Computed values

Crystal	System	Theory	d_Ti-Cl (new bond, product) [Å]
fluorinated anatase TiO2(001), with 4.7 terminal F per nm²	etch step *TiF + HCl(g) → *TiF-Cl + H (on 1 O) (HCl splitting its H-Cl bond), 1.28 nm² cell	r²SCAN+rVV10	2.24